DFT results

LuNiBi (P63mc) / r²SCAN / formation energy per atom: -0.6 eV/atom